We ran PBEsol on ScGe2SbTe5 in P3m1 (remark: doubtful: it includes the strain energy of another functional's geometry) and found that its formation energy per atom is -0.42 eV atom⁻¹.
When KLaTi2O6 in P4/mmm (+2% biaxial strain in (001), no Poisson relaxation) is calculated with LDA (remark: doubtful), the hole eff. mass (directional harmonic avg.) is 1.187 m₀.
When Ti3GeO8 in C2 is calculated with PBEsol, the formation energy per atom is -2.71 eV atom⁻¹.
When Cs4BiTaCl12 in R-3m (under biaxial strain of -0.5% in the (0001) plane) is calculated with WC, the hole eff. mass (directional harmonic avg.) is 3.304 m₀.
When LiVS2 (lithium vanadium disulfide) in C2/m is calculated with PBEsol, the formation energy per atom is -1.15 eV atom⁻¹.
When LiAgGa2S4 in I-42m is calculated with PBE, the hole eff. mass (directional harmonic avg.) is 0.865 m₀.
When Cu2ZnSnO4 in P-3m1 (-0.5% biaxial strain in the (0001) plane) is calculated with PBEsol, the length of lattice vector a is 3.217 Å, the cell length c is 11.52 Å, the mass per unit volume is 6.034 g/cc, the average distance from each atom to its closest neighbor is 1.894 Å, the minimum first-shell coordination distance d_min of Zn is 2.102 Å and the longest Zn–neighbour distance in the first coordination sphere is 2.102 Å.
We ran r²SCAN+D3(BJ) on TiSn2S3Se3 in P3m1 (under biaxial strain of -1.6% in the (0001) plane) and found that its cell volume per atom is 22.7 Å³/atom.